First-principles data

Ca3Au2Sn4 (space group C2/m); r2SCAN; D(E_F) 0.39 per eV per atom
hollandite Cr4RbO8; r²SCAN+U; D(E_F) 0.21 per eV per atom
Ir2TiHfSr (space group I-4m2, #119); r2SCAN; D(E_F) 0.77 per eV per atom
Fe2PtO (space group C2); r2SCAN; D(E_F) 0.30 per eV per atom
Ni8Si2Sb (space group C2/m, #12); r2SCAN; D(E_F) 0.66 per eV per atom
Al3Hf3C (space group Fd-3m, #227); r2SCAN; D(E_F) 0.66 per eV per atom
Mn2OF3 (space group C2/m, #12); r²SCAN+U; D(E_F) 0.13 per eV per atom
InAu5Pd4 (space group P-1, #2); r2SCAN; D(E_F) 0.26 per eV per atom
Rh3Ti3Ge2Si (space group P-62m, #189); r2SCAN; D(E_F) 1.00 per eV per atom
Bi2Sc4PSe (space group P2/m, #10); r2SCAN; D(E_F) 0.39 per eV per atom
IrYB4 (space group I4/mmm, #139); r2SCAN; D(E_F) 0.14 per eV per atom
Ir4Hf3Mg (space group R-3m, #166); r2SCAN; D(E_F) 0.66 per eV per atom